Simulation summary

β-Ga2O3 (C2/m), N on O's site next to interstitial Li, charge +1, spin 1/2, on the O site with 3 Ga at a mean 1.87 Å, about C1 symmetry, nucleus: Ga with 3 O at 1.83 to 1.86 Å and 1 N at 1.89 Å, 1.89 Å from the atom with the most spin by HSE06 => C<sub>Q</sub>(⁶⁹Ga) 18.2 MHz, asymmetry of the EFG tensor 0.20, net spin within the atom's Voronoi cell -0.001 electrons, atomic s spin population ρ<sub>s</sub> (PAW sphere) -0.007 electrons, atomic p spin population ρ<sub>p</sub> (PAW sphere) -0.010 electrons, integrated d spin density inside the atomic PAW sphere 0.009 electrons